At the r²SCAN level, BaV$_2$H$_5$O (#109) shows a density of 4.29 g/cm³ and a cohesive energy of 3.69 eV/atom.